Computed values

HISS+SOC predicts that Al6 As4 Ga1 Sb3 (R3m, No. 160) has a calculated smallest direct gap of 0.771 eV.
MN12-SX gives As4 Be1 Ge2 Zn1 (I4̄, No. 82) (-1% axial strain in the [110] direction) a calculated smallest direct gap of 1.191 eV.
GW (G0W0@r²SCAN) predicts that Ge1 O6 S1 Sr1 (P312, No. 149) has a calculated smallest direct gap of 6.638 eV.
TASK gives S1 Se1 Zn2 (P3m1, No. 156) a calculated smallest direct gap of 3.148 eV.